Calculated properties

With LAK on r2SCAN geometries, we obtain for an O atom (neighbours Zn at 1.92 Å (which has 4 O), Zn at 2.00 Å (4 O), In at 2.09 Å (5 O), Zn at 2.50 Å (4 O); 3.13 Å from the defect) at interstitial H (charge -1; as H on metal; nearest metals Zn at 1.6 Å, Ga at 2.9 Å, In at 3.0 Å, Zn at 3.0 Å and In at 3.5 Å) in amorphous In-Ga-Zn oxide (In:Ga:Zn = 2:1:2) (remark: such values missed their lab check; a learned potential made the glass; usually not the lowest form at this charge; the sign means little, as η is near 1) a ¹⁷O C_Q of -3.28 MHz and an asymmetry parameter of the nuclear quadrupole interaction of 0.89.
Calculations on an O atom (bonded to 2 In and 1 Ga; 3.04 Å from the defect) at an O vacancy holding two H (charge +2; as one H on metal and a hydroxyl; the missing O was bonded to 1 In and 2 Ga; nearest metals Ga at 1.9 Å, In at 1.9 Å, Ga at 3.1 Å, Ga at 3.2 Å and Ga at 3.6 Å) in a-In–Ga–Zn–O with cation ratio In:Ga:Zn = 2:3:1 with HSE06 on r2SCAN geometries (remark: such values missed their lab check; a learned potential made the glass; includes a lasting rearrangement of the glass) yield a ¹⁷O C_Q of 4.78 MHz.
With LAK on r2SCAN geometries, we obtain for an O atom (bonded to 3 In and 1 Zn; 3.98 Å from the defect) at interstitial H (charge +1; as a hydroxyl; nearest metals In at 2.5 Å, In at 2.6 Å, In at 2.7 Å, Ga at 2.7 Å and Zn at 3.0 Å) in amorphous In-Ga-Zn oxide (In:Ga:Zn = 5:1:6) (remark: such values missed their lab check; a learned potential made the glass) a ¹⁷O C_Q of 1.87 MHz.
With LAK on r2SCAN geometries, we obtain for an O atom (bonded to 3 In and 1 Zn; 2.90 Å from the defect) at an O vacancy with one H 4.0 Å away (charge -1; as H on metal; the missing O was bonded to 2 In and 2 Zn; the metals nearest to the vacant site are In at 1.3 Å, In at 1.7 Å, In at 2.8 Å, Zn at 3.8 Å and Ga at 3.8 Å) in a-In–Ga–Zn–O with cation ratio In:Ga:Zn = 3:1:2 (remark: such values missed their lab check; a learned potential made the glass; metals trap two of the electrons, and in HSE06 such forms are almost never as stable as charge +1; the sign means little, as η is near 1) a ¹⁷O C_Q of 3.10 MHz.
With r²SCAN, we obtain for an O atom (bonded to 2 In and 1 Zn at 1.88 to 2.06 Å) in a-In–Ga–Zn–O with cation ratio In:Ga:Zn = 3:2:1 (defect-free, quenched sample 7) (remark: such values missed their lab check; a learned potential made the glass) a ¹⁷O C_Q of 4.46 MHz and an asymmetry parameter of the nuclear quadrupole interaction of 0.39.
Calculations on an O atom (bonded to 2 Ga and 2 Zn at 1.88 to 2.15 Å) in a-In–Ga–Zn–O with cation ratio In:Ga:Zn = 1:4:1 (defect-free, quenched sample 7) with HSE06 on r2SCAN geometries (remark: such values missed their lab check; a learned potential made the glass) yield a ¹⁷O C_Q of -1.63 MHz.
With r²SCAN, we obtain for an O atom (bonded to 4 In; 2.75 Å from the defect) at interstitial H (charge +1; as a hydroxyl; nearest metals Ga at 2.4 Å, In at 2.6 Å, In at 2.7 Å, In at 2.8 Å and In at 3.1 Å) in a-InGaO (In:Ga = 3:1) (remark: such values missed their lab check; a learned potential made the glass; the sign means little, as η is near 1) a ¹⁷O C_Q of 2.42 MHz and an asymmetry parameter of the nuclear quadrupole interaction of 1.
Calculations on an O atom (bonded to 2 Ga and 2 Zn at 1.86 to 2.14 Å) in amorphous Ga-Zn oxide (Ga:Zn = 1:1) (defect-free, quenched sample 4) with HSE06 on r2SCAN geometries (remark: such values missed their lab check; a learned potential made the glass) yield a ¹⁷O C_Q of -2.34 MHz.